Q: What does rev-vdW-DF2 give for Ru(cyclo[C(C(CH3)2)CHCHC(CH3)CHCH])(tmm) adsorbed on Ru(0001) (tmm: trimethylenemethane)?
A: The q_Bader(ads) is -0.80 e, the ΔΦ upon adsorption (1 adsorbate per 1.59 nm²) is -1.27 eV and the maximum harmonic vibrational wavenumber of the adsorbate is 3053 cm-1.